Computed values

the electron-induced loss of a singly charged chlorine cation from gas-phase AsFCl leaving neutral AsF and 2 free electrons was studied in CCSD(T)//ωB97X-D3(BJ) (remark: not checked against measurements), where its reaction threshold energy from thermochemistry at 0 K equals 16.11 eV.

the gas-phase dissociative electron attachment e⁻ + Se(iPr)2 → Se(iPr) + iPr⁻ was studied in ωB97M-V//ωB97X-D3(BJ) (remark: not checked against measurements), where its reaction threshold energy from thermochemistry at 0 K equals 2.80 eV.